Q: What does r2SCAN+rVV10 give for the band of the umbrella of SiH3 bonded to O (mixed with the antisymmetric deformation of SiH3 bonded to O; one mode per cell) at the reacting site after the step O-H* + SiH3(NiPr2) → O-SiH3* + HNiPr2 on amorphous InGaZnO4 surface model (OH coverage = 6.9 nm⁻²) (cell area 1.2 nm²) (remark: not checked against measurements; one small patch, and a learned potential made the glass; the product may have lower forms)?
A: The per-cell infrared absorption intensity for light polarized normal to the surface is 17 km/mol.

Q: What does harmonic transition-state theory on optB88-vdW//rev-vdW-DF2 give for the reaction CH3CH2OH* → CH3CHOH* + H* on Rh(111) precovered with 2.5 Me-amd per nm² (1.57 nm² cell, Me-amd: N,N'-dimethylacetamidinate) (remark: the same calculation in rev-vdW-DF2 missed its lab check on clean surfaces' barriers; any barrier to entering the layer is left out)?
A: The log10(reaction probability per collision from the gas) at 300 °C, site blocking by the layer ignored is -2.5.